Within r²SCAN on HSE06 geometries, the lutetium-titanium pair (Lu<sub>Hf</sub>–Ti<sub>Hf</sub>) in monoclinic hafnium dioxide (space group P2<sub>1</sub>/c) (charge +1, spin 1, about C1 symmetry, nucleus: Ti with 7 O at 1.82 to 2.22 Å, part of the defect, 2.08 Å from the atom with the most spin) (remark: not checked against measurements) is found to have a ⁴⁷Ti QCC of 24.2 MHz. The sulfur-titanium pair (S<sub>C</sub>–Ti<sub>Si</sub>) in 4H-carborundum (4H polytype, charge 0, spin 1, on the quasi-cubic site of C and the quasi-cubic site of Si, about C3v symmetry, nucleus: Ti with 4 C at 2.05 to 2.50 Å and 1 S at 2.31 Å, part of the defect and with the most spin) was studied in HSE06 (remark: not checked against measurements), where its ⁴⁷Ti QCC equals 19.8 MHz and its EFG asymmetry (V<sub>xx</sub> − V<sub>yy</sub>)/V<sub>zz</sub> equals 0.00.